Crystal, System, Theory, Remark, log10 of the pseudo-first-order Eyring rate constant per bond in s⁻¹ at 80 °C and 1 mol/L preassociated etchant
the aqueous cleavage of the Si-N bond of Si(OH)3-NHSiH3 (a cluster model of silicon nitride) by HF with acetic acid, "3 further explicit waters, etchant at 1 mol/L, its parts already together, associative path", LC-ωPBE-D3(BJ)/SMD//B3LYP-D4, this method missed its lab check; the change with temperature is unreliable; ωB97M-V's Si-N barriers are far below those from measured etch rates, 5.9